Computed values

gas-phase reaction BCl3(NMe3) → BCl3 + NMe3 by PBE0-D3(BJ) => B-N internuclear distance to the outgoing ligand in the undissociated reactant 1.648 Å, sum of Wiberg-Mayer bond orders to the leaving ligand 0.70, compliance-based force constant of the bond that breaks 185 N/m, sum of Bader atomic charges over the leaving ligand in the reactant 0.10 e, electronic dissociation energy to unrelaxed fragments 279 kJ/mol
gas-phase reaction BH2(NiPr2) → BH2 + NiPr2 by PBE0-D3(BJ) => B-N internuclear distance to the outgoing ligand in the undissociated reactant 1.384 Å, sum of Wiberg-Mayer bond orders to the leaving ligand 1.48, compliance-based force constant of the bond that breaks 685 N/m, sum of Bader atomic charges over the leaving ligand in the reactant -0.69 e, electronic dissociation energy to unrelaxed fragments 576 kJ/mol
gas-phase reaction BCl2(NHtBu) → BCl2 + NHtBu by PBE0-D3(BJ) => B-N internuclear distance to the outgoing ligand in the undissociated reactant 1.384 Å, sum of Wiberg-Mayer bond orders to the leaving ligand 1.35, compliance-based force constant of the bond that breaks 678 N/m, sum of Bader atomic charges over the leaving ligand in the reactant -0.68 e, electronic dissociation energy to unrelaxed fragments 569 kJ/mol
gas-phase reaction BCl2(NEtMe) → BCl2 + NEtMe by PBE0-D3(BJ) => B-N internuclear distance to the outgoing ligand in the undissociated reactant 1.387 Å, sum of Wiberg-Mayer bond orders to the leaving ligand 1.32, compliance-based force constant of the bond that breaks 669 N/m, sum of Bader atomic charges over the leaving ligand in the reactant -0.67 e, electronic dissociation energy to unrelaxed fragments 541 kJ/mol
gas-phase reaction B(NHMe)3 → B(NHMe)2 + NHMe by PBE0-D3(BJ) => B-N internuclear distance to the outgoing ligand in the undissociated reactant 1.428 Å, sum of Wiberg-Mayer bond orders to the leaving ligand 1.14, compliance-based force constant of the bond that breaks 539 N/m, sum of Bader atomic charges over the leaving ligand in the reactant -0.75 e, electronic dissociation energy to unrelaxed fragments 511 kJ/mol